Calculated properties

Formula; Symmetry; Case; Method; Remark; Result
gas-phase dissociative ionization e⁻ + BBr3(thf) → BBr3⁺ + THF + 2 e⁻; -; thf: tetrahydrofuran; r2SCAN-D4//ωB97X-D3(BJ); not checked against measurements; minimum energy thermochemically required for the reaction at 0 K 10.89 eV
CCHCCHCHCC adsorbate on Ru(0001); -; -; r2SCAN+rVV10//rev-vdW-DF2; the same calculation in rev-vdW-DF2 missed its lab check; ΔE_f [CH4(g)/H2(g) reference] 7.85 eV
isolated neutral Cu–Rb diatomic system; -; lowest electronic state found, positive if the Rb end is positive; scalar-relativistic r2SCAN; -; "dipole moment with the atoms 0.25 Å apart 7.57 D; dipole moment with the atoms 0.3 Å apart 4.75 D; dipole moment with the atoms 0.35 Å apart 4.70 D; dipole moment with the atoms 0.4 Å apart 4.06 D; dipole moment with the atoms 0.45 Å apart 2.63 D; dipole moment with the atoms 0.5 Å apart 1.94 D"
a bilayer of WSSe (Se-W-S from the bottom) on MoSSe (S-Mo-Se from the bottom) sliding from AbA BaB to AbA CbC stacking; -; sites lettered from the bottom, anions in capitals, strained to a common lattice; rev-vdW-DF2; "not checked against measurements; sensitive to the choice of valence shells"; "interlayer binding energy E_b (AbA BaB stacking) 23.14 meV Å⁻²; barrier height ΔE for sliding out of the AbA BaB registry 31.63 meV per unit cell; energy barrier per unit area for sliding out of AbA BaB stacking 3.499 meV Å⁻²; activation barrier E_a along the sliding path from AbA CbC stacking 1.84 meV per unit cell; peak interfacial shear stress for layers sliding out of the AbA BaB configuration 698 MPa"
zinc-blende indium monophosphide; -; Ta_In, charge +2, no free-carrier scattering, 1e20 defects/cm³; HSE06 (partly with r2SCAN force constants) + T-matrix and Boltzmann transport; "the same calculation in r2SCAN missed its lab check on dopants that give free carriers; from a small supercell, whose images affect the defect strongly"; κ_L (300 K, defect mass perturbation only) 38.2 W m⁻¹ K⁻¹
organosilicate glass (SiCOH) with CH3/Si = 1 (Si22C22O33H66 model); -; reaction Si-O + HBr → Si-Br + H-O of one molecule with one Si-O bond, at one 1.64 Å bond picked for a low transition state, with the attacked Si bonded to O at 1.62, O at 1.64, O at 1.65 and C at 1.84 Å, and the leaving O to 2 Si at an angle of 127° to the bond; r2SCAN on r2SCAN+rVV10 geometries; "not checked against measurements; the glass is a bond-switching model"; encounter complex energy relative to the infinitely separated molecule and glass -0.23 eV
low quartz (silicon(IV) oxide); -; Si_i, in its lowest form at each charge; r²SCAN; "a doubtful state; the supercell may bias an open shell's anisotropy; depends on the cell's size; not checked against measurements"; "formation energy shift per percent of tensile biaxial (001) strain, q = +1, at E_F = E_V -182 meV/%; dE_f/dε for uniaxial stress ∥ [100] (ε > 0 in tension, q = +1, E_F = E_VBM, min. over orientations) -115 meV/%; maximum strain derivative of the defect formation energy over orientations, uniaxial tension along [100], charge state +1, Fermi level at the VBM -23 meV/%"
orthorhombic W2CoB2; Immm; r2SCAN structure, axes a < b < c; r2SCAN with spin–orbit coupling; -; "areal ballistic conductance for transport normal to the (001) plane 0.539 ×10¹⁵ S/m²; areal ballistic conductance for transport normal to the (100) plane 0.695 ×10¹⁵ S/m²; areal ballistic conductance for transport normal to the (010) plane 0.790 ×10¹⁵ S/m²; areal ballistic conductance for transport normal to the (110) plane 0.718 ×10¹⁵ S/m²; areal ballistic conductance for transport normal to the (101) plane 0.673 ×10¹⁵ S/m²; areal ballistic conductance for transport normal to the (011) plane 0.729 ×10¹⁵ S/m²"
tetragonal YNi4P2; P42/mnm; r2SCAN structure; r²SCAN; -; average Fermi velocity 2.48 ×10⁵ m/s
gaseous ClO3; -; name: chlorine trioxide; ωB97M-V without VV10//ωB97X-D3(BJ); -; total dipole moment 0.98 D
LiF(100); -; reaction Li* + F* + CH3OH(g) → Li vacancy + Li(OCH3)(g) + HF(g) at a top Li atom (originally bonded to 5 F), 1.18 nm² cell; RPBE//r2SCAN+rVV10; r2SCAN+rVV10 missed its lab check on which materials etch; overall energy of reaction per atom etched 3.97 eV
MoOBr3* → MoOBr2* + Br* on Mo(110) precovered with 8.9 C/nm²; -; 1.12 nm² cell; optB88-vdW//rev-vdW-DF2; "this method puts whole depositions too far uphill; the surface itself rearranges; an adsorbed state may be short-lived; the layer rearranges into a higher form than its reference, and a lower one may exist; the layer rearranges into a lower form than its reference; the layer has a lower arrangement that the search missed; may include a further rebuilding of the surface"; reaction energy with each species adsorbed separately -1.23 eV